compound & space group & system & method & remark & result & experiment \\
\hline
La2O2Se & P63/mmc & - & r2SCAN & - & rms displacement along one axis at 0 K (La) 0.033 Å; rms displacement along one axis at 0 K (O) 0.059 Å; rms displacement along one axis at 0 K (Se) 0.042 Å & - \\
FePO4 & Pna21 & - & r2SCAN+U & - & energy above hull 27 meV/atom; density 2.64 g/cm³ & FePO4 (α, trigonal, P3121): density = 3.02 g/cm³ \\
MgMnN$_2$ & R-3m & T = 300 K & r2SCAN & - & frequency below which heat is carried (50%) 167 cm-1; frequency below which heat is carried (90%) 341 cm-1 & - \\
Y3TaO7 & P-1 & at 300 K & r2SCAN & - & median free path (heat carriers) 36 nm; median speed (heat carriers) 3.3 km/s; median lifetime (heat carriers) 8.8 ps & - \\
BaBiNO$_5$ & Cm & - & r2SCAN & - & volume 16.6 Å³/atom & - \\
Lu2Ti2O7 & C2/m & at 300 K & r2SCAN & - & median free path (heat carriers) 43 nm; median speed (heat carriers) 2.7 km/s; median lifetime (heat carriers) 15 ps & - \\
theta-Al2O3 & C2/m & at 600 K & r2SCAN & - & cubic forces at classical thermal displacements percent of harmonic 17; four phonon percent of heat carrying phonons scattering 8; tunnelling percent of conductivity 5 & - \\
La$_2$OS$_2$ & P2$_1$/c & holes & HSE06+SOC & - & Seebeck coefficient at 900 K (doping 1e+18 per cm³) 700 μV/K; Seebeck coefficient at 900 K (doping 1e+19 per cm³) 502 μV/K; Seebeck coefficient at 900 K (doping 1e+20 per cm³) 305 μV/K; Seebeck coefficient at 900 K (doping 1e+21 per cm³) 121 μV/K & - \\
O$_6$PdSr$_4$ & R-3c & T = 600 K & r2SCAN & - & frequency below which heat is carried (50%) 66 cm-1; frequency below which heat is carried (90%) 205 cm-1 & - \\
HoIrSi$_3$ & I4mm & - & HSE06 & - & undoped Seebeck coefficient with scattering by density of states (300 K) 4 μV/K; undoped Seebeck coefficient with scattering by density of states (600 K) 7 μV/K; undoped Seebeck coefficient with scattering by density of states (900 K) 9 μV/K & - \\
C5H6LiN3O3 & P21/c & - & r2SCAN+rVV10 & - & highest phonon frequency 3759 cm-1; highest longitudinal phonon frequency at gamma 3759 cm-1; mean phonon frequency 1028 cm-1; Debye temperature of the mean phonon frequency 1973 K; widest phonon gap 1393 cm-1; zero point energy 191.2 meV/atom & - \\
BaCuGdTe$_3$ & Cmcm & T = 600 K & r2SCAN+rVV10 & - & lattice thermal conductivity within one 100 nm grain (a) 1.0 W/(m K); lattice thermal conductivity within one 100 nm grain (b) 0.42 W/(m K); lattice thermal conductivity within one 100 nm grain (c) 0.63 W/(m K) & - \\
Zr3Ni4Bi4 & I-42m & - & r2SCAN & - & electronic permittivity 20.4; ionic permittivity 4.18; refractive index 4.51; birefringence 0.063; reflectance below the gap 0.406; electronic polarisability 48.7 Å³ per formula unit & - \\
SrMo2O2(P2O7)2 & P21/c & at 600 K & r2SCAN+U & - & lattice thermal conductivity 1.1 W/(m K); isotopically pure lattice thermal conductivity 1.1 W/(m K); lattice thermal conductivity in 100 nm grains 1.1 W/(m K); lattice thermal diffusivity 0.41 mm²/s; isochoric heat capacity 2.78 MJ/(m³ K); heat capacity weighted anharmonic linewidth percent of frequency 5.7 & - \\
rocksalt NiO & - & Ni 2p3/2 core-level photoemission & r2SCAN+U & - & binding energy from the valence band top 855.97 eV & - \\
alpha-NaFeO2-type HfN$_2$Sr & R-3m & holes & HSE06+SOC & - & Seebeck coefficient at 900 K (doping 1e+18 per cm³) 616 μV/K; Seebeck coefficient at 900 K (doping 1e+19 per cm³) 433 μV/K; Seebeck coefficient at 900 K (doping 1e+20 per cm³) 253 μV/K; Seebeck coefficient at 900 K (doping 1e+21 per cm³) 135 μV/K & - \\
CaVO2 & R-3m & - & r2SCAN+U & - & rms displacement at 298 K (Ca, c) 0.069 Å; rms displacement at 298 K (Ca, perpendicular to c) 0.063 Å; rms displacement at 298 K (V, c) 0.061 Å; rms displacement at 298 K (V, perpendicular to c) 0.061 Å; rms displacement at 298 K (O, c) 0.069 Å; rms displacement at 298 K (O, perpendicular to c) 0.069 Å & - \\
N$_8$ScZr$_6$ & Fm-3m & - & r2SCAN & - & rms displacement along one axis at 298 K (Sc) 0.052 Å; rms displacement along one axis at 298 K (Zr) 0.057 Å; rms displacement along one axis at 298 K (N) 0.062 Å & - \\
SrAu2GeSe2S2 & C2 & - & r2SCAN and r2SCAN+rVV10 & signs depend on the cell's orientation & Pockels coefficient (r22) -0.22 pm/V; Pockels coefficient (r52) 0.07 pm/V & - \\
BaCu$_2$SiTe$_4$ & I222 & - & r2SCAN+SOC & The undoped crystal's own electrons and holes change the coefficient by 10 μV/K or more up to 10¹⁹ per cm³ at 300 K, up to 10¹⁹ at 600 K and up to 10²⁰ at 900 K, and the second set's often at heavier doping and lower temperature too. Those values, of which some even have their sign reversed, hang on the gap, and on giving electrons and holes the same relaxation time. r2SCAN usually makes a gap too narrow. HSE06 gives these bands a gap of 0.59 eV & undoped Seebeck coefficient (a, 300 K) -183 μV/K; undoped Seebeck coefficient (a, 600 K) -132 μV/K; undoped Seebeck coefficient (a, 900 K) -112 μV/K; undoped Seebeck coefficient (b, 300 K) 96 μV/K; undoped Seebeck coefficient (b, 600 K) 72 μV/K; undoped Seebeck coefficient (b, 900 K) 56 μV/K & - \\
HfMn$_2$Te$_4$ & C2/m & T = 600 K & r2SCAN+rVV10 & - & lattice thermal conductivity within one 100 nm grain (a) 0.56 W/(m K); lattice thermal conductivity within one 100 nm grain (b) 0.91 W/(m K); lattice thermal conductivity within one 100 nm grain (c) 0.51 W/(m K) & - \\
CrO$_6$ScTe & P-31c & T = 300 K & r2SCAN+U & - & cubic forces at classical thermal displacements percent of harmonic 13; four phonon percent of heat carrying phonons scattering 2; tunnelling percent of conductivity 2 & - \\
K$_2$O$_2$Pd & Immm & - & r2SCAN & - & formation energy -1.19 eV/atom & - \\
GeSe$_2$Sr & Pmc2$_1$ & T = 600 K & r2SCAN+rVV10 & - & cubic forces at classical thermal displacements percent of harmonic 29; four phonon percent of heat carrying phonons scattering 13; tunnelling percent of conductivity 16 & - \\